Computed values

[ωB97M-V//ωB97X-D3(BJ)] gas-phase ion-pair formation e⁻ + c-Si5H10 → H9Si5⁺ (SMILES [SiH]1[SiH2][SiH2][SiH2][SiH2]1) + H⁻ + e⁻, parent molecule: cyclopentasilane (remark: not checked against measurements): 0 K thermochemical threshold energy = 9.51 eV
[r2SCAN+rVV10] H2S adsorbed on GaN(0001), with H on three in four of the top Ga atoms, molecular adsorption, coverage 0.95 nm⁻² (remark: the slab has an unscreened polarization field): Bader charge on the adsorbate (net, positive for electron loss) = 0.13 e, adsorbate-induced shift of the vacuum level = -0.61 eV
[DFT (r2SCAN)] amorphous indium gallium zinc oxide with an atomic ratio of In:Ga:Zn = 2:2:1, Ga atom (bonded to 5 O at 1.88 to 2.22 Å), pristine structure from quench run 3 (remark: such values missed their lab check; a learned potential made the glass): ⁷¹Ga quadrupolar coupling constant C_Q = -27.2 MHz, η (EFG) = 0.52
[HSE06 on r2SCAN geometries] amorphous indium gallium zinc oxide with an atomic ratio of In:Ga:Zn = 1:3:2, Ga atom (bonded to 5 O at 1.83 to 2.08 Å), pristine structure from quench run 3 (remark: such values missed their lab check; a learned potential made the glass): ⁷¹Ga quadrupolar coupling constant C_Q = -25.7 MHz
[DFT (r2SCAN)] noncentrosymmetric orthorhombic Pca2₁ polymorph of HfO2, (111)-oriented film under +1% epitaxial (biaxial) strain, coherent switching in which polar and spacer layers interchange (remark: not checked against measurements): polarization reversal barrier = 56.8 meV per formula unit, P_sp (half the switching charge along c) = 49.6 μC/cm2
[DFT (PBEsol)] Ni2Al3 (P-3m1, trigonal), magnesium-on-aluminum substitution (Mg_{Al}), Al sublattice, 2d sites (remark: not checked against measurements): formation energy relative to the most stable Mg site in the extreme Ni-rich limit, where a native defect has zero formation energy = 0.00 eV, formation energy relative to the most stable Mg site in the extreme Al-rich limit, where a native defect has zero formation energy = 0.40 eV, relative formation energy of Mg (most stable site = 0) at chemical potentials midway between the two limits = 0.09 eV
[DFT (r2SCAN)] amorphous indium gallium zinc oxide with an atomic ratio of In:Ga:Zn = 5:1:3, O atom (bonded to 3 In and 1 Zn; 2.50 Å from the defect) at an O vacancy holding two H (charge 0; as two H on metals; the missing O was bonded to 3 In and 1 Ga; nearest metals Ga at 1.9 Å, In at 2.3 Å, In at 2.3 Å, In at 2.4 Å and In at 3.5 Å) (remark: such values missed their lab check; a learned potential made the glass): oxygen-17 quadrupolar coupling C_Q = 4.03 MHz, η (EFG) = 0.67
[r2SCAN+rVV10] 2-atom Ir cluster on bare C54-TiSi2(001), best structure found, including reacted configurations (remark: may include a change of the surface itself; it reacts with the surface, and a lower structure may well be missing; the thin slab distorts; the surface is metastable, as it has a lower form): smallest Ir-Ir separation within the cluster = 2.73 angstrom, shortest interatomic distance to Si in the surface = 2.35 angstrom, total Bader charge of the cluster = -4.15 e, net spin magnetisation of the cluster by Hirshfeld partitioning = 0.0 Bohr magnetons, cluster adhesion energy referenced to the unrelaxed gas-phase cluster in its supported shape (positive means bound) = 14.70 eV
[transition-state theory on rev-vdW-DF2//r2SCAN+rVV10] bare TiN(100), reaction RuCp2 → C10H9Ru* + H* (by C-H scission, on the surface's metal atoms; RuCp2 = bis(cyclopentadienyl)ruthenium) at a full inhibitor layer of aniline (bound by aniline → C6H6N* + ½ H2; 4.5 per nm²), 1.78 nm² cell, gas at 10 Pa (remark: not checked against measurements; from a constrained structure, not a true saddle; its electronic state is in doubt; the final products' energy is unknown; with estimated vibrations): log10(net TOF / s⁻¹) at 150 °C, without competing reactions = -39.4, log10(net TOF / s⁻¹) at 250 °C, without competing reactions = -31.8, log10(net TOF / s⁻¹) at 350 °C, without competing reactions = -26.6
[ωB97M-V without VV10//ωB97X-D3(BJ)] gaseous PtBr4, name: platinum tetrabromide (remark: a ground state's spin is unsure): total dipole moment = 0.01 D
[hybrid DFT (HSE06)] monoclinic zirconia (P21/c, monoclinic), nitrogen-on-oxygen substitution (N_{O}), 4e site, 3×Zr + 1×O coordination, d_avg = 2.21 Å, μ_i = μ_i(pure element) (remark: not checked against measurements): formation energy with the Fermi level at midgap = 5.00 eV, most stable charge state with the Fermi level at midgap = -1 e, ΔE_f(q = +4) with the Fermi energy at the VBM = -1.34 eV, ΔE_f(q = +3) with the Fermi energy at the VBM = 0.13 eV, ΔE_f(q = +2) with the Fermi energy at the VBM = 1.75 eV, ΔE_f(q = +1) with the Fermi energy at the VBM = 3.56 eV
[transition-state theory on HSE06-D3(BJ)//r2SCAN+rVV10] Cu2O(100) with 5.6 bridging OH per nm² (a model of copper's native oxide), carrying the product of Ru(EtCp)2 → C14H17Ru* + H* (by C-H scission, and then H2O leaves to the gas, taking the surface's OH with it), reaction Ru(EtCp)(C7H8)* + H2 → RuH(C7H8)* + EtCpH, 1.43 nm² cell, gas at 10 Pa (remark: not checked against measurements; the precursor's own reaction is doubtful; the reference surface relaxed to a lower form; the surface rearranged as it relaxed): Arrhenius activation energy at 250 °C, relative to the adsorbed state = 1.90 eV, log10 of the rate constant from the adsorbed state in s⁻¹ at 250 °C = -7.2, log10 k_r (reverse reaction, k_r in s⁻¹) at 250 °C = 12.5, −k_B d ln k_des/d(1/T) of the gaseous product at 250 °C = 1.04 eV, log10(k_des/s⁻¹) of the gaseous product at 250 °C = 8.6, lg of the reactive collision probability at the surface at 250 °C = -23.9
[optB88-vdW//rev-vdW-DF2] cyclo-CCH2CH2CHCHCHCH2CH adsorbed on Rh(211) (remark: the same calculation in rev-vdW-DF2 missed its lab check): formation energy with CH4(g) and H2(g) as reference states = 6.13 eV
[r2SCAN molecular dynamics] p(2×2)-reconstructed Si(100) slab (initially adsorbate-free, tilted dimers) with Cl added at a surface density of 6.8 nm⁻², recoil ejection of SiCl from the surface, 1.18 nm² cell, 0 K, one simulation of a 9.526 eV kick along the outward normal to the whole SiCl unit, which is anchored by 3 Si-Si bonds and whose Si sits 1.94 Å below the top atom: SiCl center-of-mass kinetic energy along the surface normal at 120.14 fs = 0.83 eV, SiCl center-of-mass kinetic energy along the surface normal at 153.33 fs = 0.59 eV
[hybrid DFT (HSE06)] a vacancy of Pd in free-standing monolayer PdS2 (pentagonal) (remark: a hybrid suits the metal reservoir poorly; not checked against measurements): formation energy for charge state q = 0, with μ_Pd from face-centered cubic Pd = 3.37 eV, energy of formation when neutral, sulfur-rich environment = 2.08 eV, energy of formation when neutral, palladium-rich environment = 3.37 eV
[HSE06 on r2SCAN geometries] low-density amorphous InGaZnO4 (5.53 g/cm³), O atom (bonded to 1 In, 1 Ga and 1 Zn; 3.82 Å from the defect) at an O vacancy holding two H (charge 0; as two H on metals; the missing O was bonded to 4 In; nearest metals In at 2.1 Å, In at 2.3 Å, In at 2.3 Å, In at 2.5 Å and Zn at 3.5 Å) (remark: such values missed their lab check; a learned potential made the glass; the structure isn't a minimum in HSE06): oxygen-17 quadrupolar coupling C_Q = 5.72 MHz
[r2SCAN+rVV10] amorphous SiO2 with 4.1 OH/nm², reaction O-H* + Hf(MeCp)2Me2 → O-Hf(MeCp)2Me* + CH4 (Hf(MeCp)2Me2 = dimethylbis(methylcyclopentadienyl)hafnium) at a full inhibitor layer of bis(dimethylamino)dimethylsilane (bound by SiMe2(NMe2)2 + H* → SiC4H12N* + C2H7N; 2.1 per nm²), less one molecule per cell,, cell footprint 1.45 nm² (remark: not checked against measurements; one patch of a glass that a learned potential made; the reference layer relaxed to a lower form; the slab has a lower form): apparent activation energy relative to the separated reactants = -0.03 eV, activation barrier from the adsorbed state = 0.85 eV, ΔE‡ shift of the TS level by the inhibitor (inhibited − uninhibited, best site on each) = 0.49 eV, final-state energy with products adsorbed, relative to reactants at infinite separation = -2.02 eV, ΔE, separated reactants → separated products = -2.08 eV
[r2SCAN+rVV10] zinc blende gallium antimonide (F-43m, cubic), tungsten at an interstitial site (W_{i}): Bader charge of the W atom in charge state +1 = 0.33 e, Bader charge of the W atom in charge state 0 = 0.29 e
[DFT (r2SCAN)] amorphous indium gallium zinc oxide with an atomic ratio of In:Ga:Zn = 1:3:6, O atom (bonded to 1 In and 2 Ga at 1.84 to 2.09 Å), pristine structure from quench run 2 (remark: such values missed their lab check; a learned potential made the glass): oxygen-17 quadrupolar coupling C_Q = 4.99 MHz, η (EFG) = 0.31
[PBEsol on r2SCAN geometries] tungsten carbide (P-6m2, hexagonal), vacancy-mediated migration of sodium, occupying the W lattice site, associated with a missing W atom (remark: not checked against measurements; activation energies built on it missed their lab check): migration barrier within the (001) plane = 3.82 eV, upper bound on the 3D migration barrier = 4.32 eV, highest saddle-point energy for solute jumps, relative to the most stable solute–vacancy pair = 1.18 eV
[DFT (PBEsol)] CoSi (P213), Co-Si divacancy (remark: the same calculation in r2SCAN missed its lab check on diffusion in compounds): effective formation energy at 300 °C and exact stoichiometry = 2.97 eV
[PBEsol ΔSCF on r2SCAN+rVV10 geometries] bare InP(110), C atom (bonded to 2 O and C) of intact adsorbed acetic acid, coverage 0.68 per nm² (remark: not checked against measurements; less sure, as electrons probably drifted into a level that the hole pulls down): C 1s core-level shift with respect to C bound to 2 O and another C in gaseous AcOH = -1.76 eV
[detailed balance with unit sticking on r2SCAN+rVV10//rev-vdW-DF2] Ni(acac)2* on the Ni(111) surface, acac: acetylacetonate (remark: the same calculation in rev-vdW-DF2 missed its lab check on binding energies; its magnetic state may differ from rev-vdW-DF2's): log10 of the thermal desorption rate constant k_des in s⁻¹ at 200 °C = -10.7, log10 of the thermal desorption rate constant k_des in s⁻¹ at 300 °C = -5.2, log10 of the thermal desorption rate constant k_des in s⁻¹ at 400 °C = -1.3
[DFT (r2SCAN)] AlAs (F-43m), perfect 60° dislocation, Burgers vector 1/2⟨110⟩, line along ⟨110⟩, glide plane (111), core structure: glide set, with a 5/7 ring and a single period, dipole array with cores 20 Å apart (remark: the same calculation in HSE06 missed its lab check): HOMO position above bulk E_v, both cores considered, bulk bandgap 1.81 eV = 0.40 eV, LUMO energy above the bulk valence-band edge, both cores considered, with a bulk bandgap of 1.81 eV = 1.35 eV
[binary-encounter-Bethe (BEB) theory on Hartree-Fock orbitals with an ωB97M-V threshold] gaseous ZrEt4, name: tetraethylzirconium (remark: not checked against measurements; Hartree-Fock's electronic state may differ from DFT's): total electron impact ionisation cross-section at 70 eV = 28.3 Å², total electron impact ionisation cross-section at 100 eV = 27.3 Å², total electron impact ionisation cross-section at 200 eV = 21.3 Å², total electron impact ionisation cross-section at 500 eV = 12.4 Å², total electron impact ionisation cross-section at 1000 eV = 7.46 Å²
[r2SCAN+rVV10] WF6 adsorbed on the chlorine-terminated Si0.5Ge0.5(100) surface with a (2×1) dimer reconstruction and a single Cl on each dimer atom, molecular adsorption, coverage 0.82 nm⁻² (remark: one random arrangement of the alloy): closest-contact distance between adsorbate W and surface Cl atoms not bonded to each other = 3.97 angstrom, maximum change in W–F bond length upon adsorption = 0.007 angstrom
[r2SCAN + Landauer transport] the Σ25 (534)[11-2] symmetric tilt grain boundary in CsCl-type RuAl (remark: this method missed its lab check on pure metals' clean boundaries): specific resistance (resistance × area) = 1.19 fΩ m², mean electron reflection probability = 62.3 %, Landauer conductance divided by cross-sectional area = 0.5213 ×10¹⁵ S/m²
[transition-state theory on optB88-vdW//r2SCAN+rVV10] bare Mo(110), acetone adsorbed, 1.12 nm² cell (remark: not checked against measurements; the adsorbed molecule has a nearly broken bond): activation energy of non-dissociative desorption at 250 °C (Arrhenius) = 1.89 eV, log10 of the molecular desorption rate constant in s⁻¹ at 150 °C = -3.9, log10 of the molecular desorption rate constant in s⁻¹ at 250 °C = 0.4, log10 of the molecular desorption rate constant in s⁻¹ at 350 °C = 3.3, log10 of the molecular desorption rate constant in s⁻¹ at 450 °C = 5.4
[DFT (r2SCAN)] amorphous In-Ga-Zn oxide (In:Ga:Zn = 5:1:6), In atom (bonded to 6 O; 3.30 Å from the defect) at interstitial H (charge -1; as H on metal; nearest metals Zn at 1.9 Å, In at 2.0 Å, In at 2.2 Å, Zn at 3.2 Å and Ga at 3.3 Å) (remark: not checked against measurements; a learned potential made the glass; usually not the lowest form at this charge; without the cell's charged background, about 0.2 eV higher per unit of positive charge; with the core hole its sign may differ): initial-state In 1s binding energy relative to the average for indium in the defect-free film = -0.30 eV, In 1s binding energy shift in the initial-state approximation, relative to the same atom without the defect = -0.08 eV
[hybrid DFT (HSE06)] cubic boron arsenide, carbon-on-arsenic substitution (C_{As}) (remark: not checked against measurements): highest stable charge state = 0.00 e, lowest thermodynamically stable charge state = -1 e
[r2SCAN+rVV10] cluster of 3 Ta atoms on W(110), most stable of the structures adsorbed flat: smallest Ta-Ta separation within the cluster = 2.74 angstrom, shortest interatomic distance to W in the surface = 2.54 angstrom, total Bader charge of the cluster = 0.72 e, net spin magnetisation of the cluster by Hirshfeld partitioning = 0.0 Bohr magnetons, cluster adhesion energy referenced to the unrelaxed gas-phase cluster in its supported shape (positive means bound) = 15.92 eV
[DFT (LDA)] Ge-doped brookite TiO2 (2 Ge on Ti sites per 8 f.u.), single SQS, relaxed to zero stress (remark: the same calculation in r2SCAN+rVV10 missed its lab check; these methods wrongly put other TiO2 phases below rutile; the brookite cell's phonons weren't tested): total-energy difference (this phase minus rutile) = -9.7 meV per formula unit